First-principles data

AgAlCo (space group I4mm), (110)-oriented surface, 6.1 Å slab / r²SCAN / γ<sub>surf</sub>: 1.68 J/m²